First-principles data

* KNa7GdGa5Ge6O24(BH4)2 (P1): r2SCAN meta-GGA bulk modulus B 47 GPa
* AsTeS2 (P1, no. 1): r2SCAN+rVV10 bulk modulus B 8 GPa
* Cd2Ca3As4 (C2/m, no. 12): r2SCAN+rVV10 bulk modulus B 53 GPa
* Hf2CdAg4OF12 (C2/m, no. 12): r2SCAN+rVV10 bulk modulus B 52 GPa
* LaCaSi2 (Pmmn, no. 59): r2SCAN meta-GGA bulk modulus B 64 GPa
* LaCoSi (P4/nmm): r2SCAN meta-GGA bulk modulus B 50 GPa
* IrGd2O6 (P2/c, no. 13): r2SCAN meta-GGA bulk modulus B 156 GPa
* ZnH2O (P21, no. 4): r2SCAN+rVV10 bulk modulus B 26 GPa